| Formula | Space group | Case | Theory | Remark | Result |
|---|---|---|---|---|---|
| tetragonal CdF$_6$MgRb$_2$ | P4/mmm | point defect O$_\text{F}$ (next to 2 Cd), 1 in 18 | r²SCAN | - | M$_{tot}$ per cell 1 μB; maximum local spin moment 0.882 μB |
| orthorhombic Ba$_2$CuGa$_7$ | C222 | - | r²SCAN | - | lattice parameter a 6.349 Å; b 19.09 Å; cell length c 10.78 Å |
| tetragonal GaRuSr | P4/nmm | (101) face, 15.1 Å film | HSEsol | doubtful: it includes the strain energy of another functional's geometry | surface energy 1.17 J/m2 |
| orthorhombic NZr$_4$ | Cmce | (110) face, 5.6 Å film | MS-B86bl | - | E$_{vac}$ − E$_F$ 3.18 eV |
| ZrSe2 | P-6m2 | - | LDA | - | density of states within about 0.4 eV of the Fermi energy 0.353 states/eV per atom |
| monoclinic Al$_2$As$_5$Ga$_3$ | C2/m | - | PBEsol | - | average volume per atom 18.5 Å3/atom |
| orthorhombic Pd$_6$Pt$_2$V | Fmmm | (100) face, 3.8 Å film | PBEsol | - | surface energy 2.08 J/m2 |
| orthorhombic AgAuCu$_4$Sn$_2$ | Amm2 | point defect Cu$_\text{Au}^{0}$, 32-atom cell | r²SCAN | - | density of states within about 0.4 eV of the Fermi energy 0.255 states/eV per atom |
| BaMnCO3F2 | P63/m | - | mBEEF | - | maximum local spin moment 4.592 μB |
| Cu2CdSiSe4 | Pmn21 | O substituting for Se (site 2 of 3), 1 in 16 | DD-RSH-CAM | - | calculated widest band gap in the vicinity of the Fermi level 2.003 eV; calculated E$_{LUMO}$ − E$_{HOMO}$ 2.003 eV |
| triclinic LaNO$_2$Ti | P1 | point defect As$_\text{O}$ (site 6 of 8), 6.25% As | HISS | - | calculated E$_{LUMO}$ − E$_{HOMO}$ 1.523 eV; M$_{tot}$ per cell 1 μB; maximum local spin moment 0.313 μB |
| NbIr2Rh | P4/mmm | neutral C interstitial, 32-atom cell | mBEEF | - | density of states within about 0.4 eV of the Fermi energy 0.433 states/eV per atom |